r2SCAN+rVV10 gives neutral interstitial C (Cᵢ) in Tc₂P₃ (technetium phosphide) (space group C2/m, #12) (calculated in a cell of 30 atoms) a density of electronic states g(E) within roughly 0.4 eV on either side of the Fermi level of 0.295 states/eV per atom. MS-B86bl predicts that KHfBr2Cl (space group Cmcm) has a density of electronic states g(E) within roughly 0.4 eV on either side of the Fermi level of 0.349 states/eV per atom. TM predicts that the Zr-Ru compound ZrRu₁₇ (space group P6̄m2, #187) (well-separated dopants) has a density of electronic states g(E) within roughly 0.4 eV on either side of the Fermi level of 0.897 states/eV per atom. LDA gives a neutral Ti-on-Ge antisite defect (Ti_Ge) in Ti₆Ge₂Si (space group P31m, #157) (calculated in a cell of 54 atoms) a density of electronic states g(E) within roughly 0.4 eV on either side of the Fermi level of 0.806 states/eV per atom. rev-vdW-DF2 gives In substituting for Mg (site 5 of 5) in Mg15Y (space group P-6m2) (1 in 30) a density of electronic states g(E) within roughly 0.4 eV on either side of the Fermi level of 0.444 states/eV per atom. r2SCAN+SOC predicts that a neutral N vacancy in Ti4AuSbN2 (space group P-6m2) (32-atom cell) has a density of electronic states g(E) within roughly 0.4 eV on either side of the Fermi level of 0.664 states/eV per atom. PBEsol gives Si₃C₂Ge (space group C222, #21) a density of electronic states g(E) within roughly 0.4 eV on either side of the Fermi level of 0.123 states/eV per atom. HSEsol gives the Nb-Ru-Cu compound NbRu₂Cu (space group P4/mmm, #123) a density of electronic states g(E) within roughly 0.4 eV on either side of the Fermi level of 0.626 states/eV per atom. r2SCAN predicts that YbNi₂As₂ (ytterbium nickel arsenide) (space group Fmmm, #69) (remark: doubtful: the average over energy may be far from the value at the Fermi level itself, and can even change the other way) has a density of electronic states g(E) within roughly 0.4 eV on either side of the Fermi level of 2.039 states/eV per atom. mBEEF gives a Ga dopant on an In site (Ga_In) (next to 12 In) in Y-In compound YIn₇ (space group Fm3̄m, #225) (1/28 substitution) a density of electronic states g(E) within roughly 0.4 eV on either side of the Fermi level of 0.461 states/eV per atom. r2SCAN+rVV10 gives the Ti-Ta-Co compound TiTa₃Co₈ (space group P4̄m2, #115) a density of electronic states g(E) within roughly 0.4 eV on either side of the Fermi level of 1.073 states/eV per atom, a spin polarization near the Fermi level of 1.45 % and a maximum local spin moment of 1.510 μ_B. HSE06 predicts that a neutral Cu vacancy in V3PdCu (space group I4mm) (25-atom cell) has a density of electronic states g(E) within roughly 0.4 eV on either side of the Fermi level of 0.626 states/eV per atom. HSE12s gives a Hf dopant on a Sc site (Hf_Sc) (8-fold site) in Sc₅Ge₃ (scandium germanide) (space group P6₃/mcm, #193) (1/20 substitution) a density of electronic states g(E) within roughly 0.4 eV on either side of the Fermi level of 0.465 states/eV per atom. r2SCAN+D3(BJ)-ATM gives Zr₂RuPt₃Si₄ (zirconium ruthenium platinum silicide) (space group P4̄m2, #115) a density of electronic states g(E) within roughly 0.4 eV on either side of the Fermi level of 0.319 states/eV per atom. PBEsol gives the In-Al compound InAl₈ (space group I4/mmm, #139) (remark: doubtful) a density of electronic states g(E) within roughly 0.4 eV on either side of the Fermi level of 0.441 states/eV per atom. r2SCAN+rVV10 gives a Mn dopant on a Ru site (Mn_Ru) in Ru-Rh compound Ru₃Rh (space group P6₃/mmc, #194) (1/18 substitution) a density of electronic states g(E) within roughly 0.4 eV on either side of the Fermi level of 0.869 states/eV per atom, a spin polarization near the Fermi level of 3.93 %, a total spin magnetic moment of the cell of 2.492 μ_B and a maximum local spin moment of 3.444 μ_B. vdW-DF-cx predicts that a neutral Hf-on-Sc antisite defect (Hf_Sc) in Sc-Hf-In compound ScHf₄In₅ (space group P4/mmm, #123) (calculated in a cell of 40 atoms) has a density of electronic states g(E) within roughly 0.4 eV on either side of the Fermi level of 0.693 states/eV per atom. LDA gives a neutral vacancy on the vanadium sublattice (v_V) in Hf-V-Mn compound HfVMn₄ (space group F4̄3m, #216) (calculated in a cell of 24 atoms) a density of electronic states g(E) within roughly 0.4 eV on either side of the Fermi level of 1.628 states/eV per atom, a spin polarization near the Fermi level of 10.12 %, a total spin magnetic moment of the cell of 7.447 μ_B and a maximum local spin moment of 0.548 μ_B. HSE06 predicts that a neutral vacancy on the Ca sublattice (V_Ca) in Ca₂PdNi₃As₄ (calcium palladium nickel arsenide) (space group P4̄m2, #115) (calculated in a cell of 30 atoms) has a density of electronic states g(E) within roughly 0.4 eV on either side of the Fermi level of 0.446 states/eV per atom. PBEsol gives a Cu dopant on a Ni site (Cu_Ni) (next to 2 Si and 6 V) in V₂CoNi₂Si₄ (vanadium cobalt nickel silicide) (space group P3m1, #156) (1/8 substitution) a density of electronic states g(E) within roughly 0.4 eV on either side of the Fermi level of 0.671 states/eV per atom, a spin polarization near the Fermi level of -3.18 %, a total spin magnetic moment of the cell of 1.309 μ_B and a maximum local spin moment of 0.638 μ_B. PBEsol gives VGa4 (space group Im-3m) a density of electronic states g(E) within roughly 0.4 eV on either side of the Fermi level of 0.826 states/eV per atom, a spin polarization near the Fermi level of -11.08 % and a maximum local spin moment of 0.327 μ_B. PBEsol gives the Ti-Ru-Ni-Al compound TiRuNiAl (space group Pmmm, #47) a density of electronic states g(E) within roughly 0.4 eV on either side of the Fermi level of 0.678 states/eV per atom. r2SCAN gives Si substituting for Ga (next to 4 Cu, 9 Ga and 1 Sc) in ScCu5Ga7 (space group Cm) (1 in 14) a density of electronic states g(E) within roughly 0.4 eV on either side of the Fermi level of 0.247 states/eV per atom. PBEsol gives Bi substituting for Sn (5-fold site) in Sr2Rh4ZnSn3 (space group C222) (1 in 9) a density of electronic states g(E) within roughly 0.4 eV on either side of the Fermi level of 0.490 states/eV per atom.